At the TASK on r2SCAN geometries level, cubic ZnS (F-43m) doped with In on 1.56% of the Zn sites (4.0×10²⁰ cm⁻³) (periodic array of neutral dopants, at the undoped r2SCAN lattice, no spin-orbit coupling) (remark: not checked against measurements) shows a dopant-induced shift of the lowest split conduction-band-edge level in the minority spin channel of -0.234 eV, a spectral weight of the lowest component of the split conduction band minimum in the minority-spin channel of 51 %, a ΔE$_{CBM}$ (doped − undoped, 2nd-lowest sublevel, minority spin) of 0.161 eV and a 2nd-lowest E$_{c}$ sublevel spectral weight (minority spin) of 48 %.

At the PBEsol on HSE06 geometries level, the Be–Zn complex (Be$_{\mathrm{Ga}}$–Zn$_{\mathrm{Ga}}$) in wurtzite GaN in P6$_{3}$mc (charge -1, spin 1/2, about C1 symmetry, nucleus: Ga with 4 N at 1.93 to 1.96 Å, 1.96 Å from the atom with the most spin) (remark: the isotropic part lacks core polarization) shows an A$_{iso}$(⁶⁹Ga) of -67.6 MHz and a b(⁶⁹Ga) (axial hf term, A∥ = a + 2b) of 2.42 MHz.